DFT results

amorphous phase of In-Ga-Zn-O with 2:2:1 cation stoichiometry, O atom (bonded to 1 In, 1 Ga and 1 Zn; 3.04 Å from the defect) at interstitial H (charge +1; as a hydroxyl; nearest metals Zn at 2.4 Å, In at 2.6 Å, In at 2.7 Å, Zn at 2.8 Å and Ga at 2.9 Å) by LAK on r²SCAN geometries (remark: such values missed their lab check; a learned potential made the glass) -> ¹⁷O NMR quadrupolar coupling parameter C_Q 5.19 MHz
amorphous Ga2O3, O atom (bonded to 3 Ga; 3.22 Å from the defect) at an O vacancy holding one H (charge -1; as H on metal; the missing O was bonded to 3 Ga; nearest metals Ga at 1.3 Å, Ga at 1.8 Å, Ga at 2.5 Å, Ga at 3.0 Å and Ga at 3.1 Å) by LAK on r²SCAN geometries (remark: such values missed their lab check; a learned potential made the glass; metals trap two of the electrons, and in HSE06 such forms are almost never as stable as charge +1) -> ¹⁷O NMR quadrupolar coupling parameter C_Q 5.12 MHz
amorphous phase of In-Ga-Zn-O with 1:3:2 cation stoichiometry, O atom (bonded to 1 In, 1 Ga and 2 Zn at 1.79 to 2.41 Å), pristine, quenched model 5 by HSE06 on r²SCAN geometries (remark: such values missed their lab check; a learned potential made the glass) -> ¹⁷O NMR quadrupolar coupling parameter C_Q -3.52 MHz
amorphous In-Ga-Zn oxide (In:Ga:Zn = 2:1:1), O atom (of a hydroxyl; neighbours Zn at 2.04 Å (which has 4 O), Zn at 2.18 Å (4 O), In at 2.18 Å (6 O); H at 0.989 Å; 0.99 Å from the defect) at interstitial H (charge -1; as a hydroxyl; nearest metals In at 2.5 Å, Zn at 2.5 Å, In at 2.6 Å, In at 2.6 Å and Zn at 2.7 Å) by HSE06 on r²SCAN geometries (remark: such values missed their lab check; a learned potential made the glass; metals trap two of the electrons, and in HSE06 such forms are almost never as stable as charge +1) -> ¹⁷O NMR quadrupolar coupling parameter C_Q -4.63 MHz, quadrupolar asymmetry parameter η_Q 0.79
a-GaZnO (Ga:Zn = 1:5), O atom (bonded to 4 Zn; 3.33 Å from the defect) at interstitial H (charge -1; as H on metal; nearest metals Zn at 1.7 Å, Zn at 1.8 Å, Zn at 2.6 Å, Zn at 3.3 Å and Zn at 3.3 Å) by r²SCAN (remark: such values missed their lab check; a learned potential made the glass; usually not the lowest form at this charge) -> ¹⁷O NMR quadrupolar coupling parameter C_Q 1.64 MHz, quadrupolar asymmetry parameter η_Q 0.35
low-density amorphous InGaZnO4 (5.53 g/cm³), O atom (bonded to 2 In and 1 Zn; 2.79 Å from the defect) at interstitial H (charge -1; as H on metal; nearest metals Zn at 1.6 Å, Zn at 1.7 Å, Zn at 2.9 Å, Zn at 3.1 Å and In at 3.3 Å) by LAK on r²SCAN geometries (remark: such values missed their lab check; a learned potential made the glass; usually not the lowest form at this charge) -> ¹⁷O NMR quadrupolar coupling parameter C_Q 4.76 MHz
a-InGaO (In:Ga = 1:5), O atom (bonded to 1 In and 2 Ga; 4.00 Å from the defect) at interstitial H (charge -1; as H on metal; nearest metals Ga at 1.7 Å, In at 2.3 Å, Ga at 2.5 Å, In at 2.8 Å and In at 3.1 Å) by r²SCAN (remark: such values missed their lab check; a learned potential made the glass; usually not the lowest form at this charge) -> ¹⁷O NMR quadrupolar coupling parameter C_Q 4.28 MHz, quadrupolar asymmetry parameter η_Q 0.51
amorphous phase of In-Ga-Zn-O with 5:1:3 cation stoichiometry, O atom (bonded to 2 In and 1 Zn at 2.00 to 2.05 Å), pristine, quenched model 2 by r²SCAN with semicore states (remark: such values missed their lab check; a learned potential made the glass; the sign means little, as η is near 1) -> ¹⁷O NMR quadrupolar coupling parameter C_Q -3.70 MHz
amorphous phase of In-Ga-Zn-O with 4:2:3 cation stoichiometry, O atom (bonded to 1 In, 1 Ga and 1 Zn; 2.67 Å from the defect) at an O vacancy (charge +2; the missing O was bonded to 2 In, 1 Ga and 1 Zn; nearest metals In at 2.0 Å, Zn at 2.3 Å, Ga at 2.3 Å, In at 2.7 Å and In at 3.4 Å) by r²SCAN (remark: such values missed their lab check; a learned potential made the glass; the structure isn't a minimum in HSE06) -> ¹⁷O NMR quadrupolar coupling parameter C_Q -4.27 MHz, quadrupolar asymmetry parameter η_Q 0.29
a-GaZnO (Ga:Zn = 2:1), O atom (bonded to 2 Ga and 2 Zn at 1.85 to 2.16 Å), pristine, quenched model 1 by r²SCAN with semicore states (remark: such values missed their lab check; a learned potential made the glass) -> ¹⁷O NMR quadrupolar coupling parameter C_Q -3.52 MHz
amorphous phase of In-Ga-Zn-O with 1:3:6 cation stoichiometry, O atom (bonded to 2 In and 1 Zn; to 1 In, 1 Ga and 2 Zn without the defect; 2.15 Å from the defect) at an O vacancy holding one H (charge +1; as H on metal; the missing O was bonded to 2 In, 1 Ga and 1 Zn; nearest metals In at 1.8 Å, Zn at 2.2 Å, Ga at 2.2 Å, In at 2.5 Å and Zn at 3.4 Å) by LAK on r²SCAN geometries (remark: such values missed their lab check; a learned potential made the glass; includes a lasting rearrangement of the glass) -> ¹⁷O NMR quadrupolar coupling parameter C_Q 4.60 MHz
a-InGaO (In:Ga = 2:1), O atom (bonded to 4 In at 2.17 to 2.22 Å), pristine, quenched model 2 by r²SCAN with semicore states (remark: such values missed their lab check; a learned potential made the glass) -> ¹⁷O NMR quadrupolar coupling parameter C_Q 2.08 MHz
amorphous phase of In-Ga-Zn-O with 2:1:3 cation stoichiometry, O atom (bonded to 2 In and 2 Zn; 3.38 Å from the defect) at an O vacancy (charge 0; the missing O was bonded to 2 In and 2 Zn; nearest metals Zn at 1.6 Å, In at 1.7 Å, In at 2.4 Å, Zn at 2.4 Å and Zn at 3.7 Å) by r²SCAN (remark: such values missed their lab check; a learned potential made the glass) -> ¹⁷O NMR quadrupolar coupling parameter C_Q -1.05 MHz, quadrupolar asymmetry parameter η_Q 0.63
amorphous phase of In-Ga-Zn-O with 3:1:2 cation stoichiometry, O atom (bonded to 2 In and 2 Zn at 1.88 to 2.22 Å), pristine, quenched model 2 by LAK on r²SCAN geometries (remark: such values missed their lab check; a learned potential made the glass) -> ¹⁷O NMR quadrupolar coupling parameter C_Q -3.03 MHz
amorphous phase of In-Ga-Zn-O with 1:2:1 cation stoichiometry, O atom (bonded to 2 Ga and 1 Zn at 1.81 to 1.98 Å), pristine, quenched model 4 by LAK on r²SCAN geometries (remark: such values missed their lab check; a learned potential made the glass) -> ¹⁷O NMR quadrupolar coupling parameter C_Q 4.72 MHz
amorphous phase of In-Ga-Zn-O with 10:1:1 cation stoichiometry, O atom (bonded to 3 In and 1 Zn at 2.07 to 2.34 Å), pristine, quenched model 3 by r²SCAN (remark: such values missed their lab check; a learned potential made the glass; the sign means little, as η is near 1) -> ¹⁷O NMR quadrupolar coupling parameter C_Q -1.49 MHz, quadrupolar asymmetry parameter η_Q 0.95